CaAl₅ (P6/mmm) | r²SCAN | 400–700 nm absorption cross section per volume of a sphere in water in the small-particle limit 9.0 μm²/μm³ | 700–1350 nm absorption cross section per volume of a sphere in water in the small-particle limit 2.8 μm²/μm³
NbIr₄Al₅ (P4/mmm), Mössbauer signal from 193Ir nuclei | r²SCAN | ⟨δ⟩ relative to Ir metal -0.36 mm/s
Co₃Ni₅ (Cmmm) | r²SCAN | d ln M/d ln V 0.45 | bulk modulus (K) 219 GPa
BiScO3 (R3m) | r²SCAN | formation energy per atom -2.52 eV atom⁻¹
HfTa3Cr8 (P3m1) | r²SCAN | closest Cr–Cr contact distance 2.41 Å | shortest Ta–Cr distance 2.83 Å | shortest Hf–Cr distance 2.87 Å
Ru₂Rh₃Pt (Cmcm) | r²SCAN | DOS at EF 1.08 per eV per atom
LaAg₂Sn (P6₃/mmc) | r²SCAN | CIELAB lightness L* 76 | a* value 0.00 | b* (CIELAB color) 0.00 | chroma C* 0.00
La₂Mg₄CoPt (Amm2) | r²SCAN | Drude plasma frequency 2.64 eV | vF,rms 3.51 ×10⁵ m/s | ρλ 27.8 ×10⁻¹⁶ Ω m² | smallest principal plasma frequency 1.82 eV | max. plasma freq. 3.37 eV | ρ × λ (best axis) 18.6 ×10⁻¹⁶ Ω m²
calcium metaborate (CaB₂O₄) (Cc) | r²SCAN | mean atoms-in-molecules (AIM) basin volume for Ca 12.4 Å³ | mean atoms-in-molecules (AIM) basin volume for B 1.3 Å³ | mean atoms-in-molecules (AIM) basin volume for O 13.6 Å³
KCuThSe₃ (Cmcm) | r2SCAN+rVV10 shifted to the HSE06 gap | refractive index extrapolated to infinite wavelength 2.44 | ε_inf 5.97 | refractive index at 589 nm 2.62 | long-wavelength refractive-index anisotropy 0.219 | birefringence at a wavelength of 589 nm 0.289 | direct absorption onset at α = 1 μm⁻¹ 2.94 eV
Ta₂FePdSn₂ (I-42d) | r²SCAN | tantalum 5d occupation number per atom 3.9 | occupied Ta 5d band centre relative to the VBM -2.10 eV | iron 3d occupation number per atom 7.0 | occupied Fe 3d band centre relative to the VBM -1.40 eV | palladium 4d occupation number per atom 9.1 | occupied Pd 4d band centre relative to the VBM -4.44 eV
FeCoRh₂ (P4/mmm) | r²SCAN | net magnetization 1.91 μ_B/atom
dimanganese trisulfide (Mn₂S₃) (R-3) | r²SCAN | stiffness coefficient c15 0.6 GPa
CaPdZn (C2/m) | r²SCAN | Drude plasma frequency 4.83 eV | vF,rms 6.80 ×10⁵ m/s | ρλ 15.0 ×10⁻¹⁶ Ω m² | smallest principal plasma frequency 4.10 eV | max. plasma freq. 5.38 eV | ρ × λ (best axis) 12.4 ×10⁻¹⁶ Ω m²
Zr₆IrPt (I4/mmm) | r²SCAN | shortest Zr–Ir distance 2.86 Å | shortest Zr–Pt distance 2.86 Å | closest Zr–Zr contact distance 3.12 Å
RbK₂GdV₂O₈ (P-3m1) | r2SCAN shifted to the HSE06 gap | refractive index extrapolated to infinite wavelength 1.83 | ε_inf 3.36 | refractive index at 589 nm 1.87 | long-wavelength refractive-index anisotropy 0.064 | birefringence at a wavelength of 589 nm 0.067 | Vd 29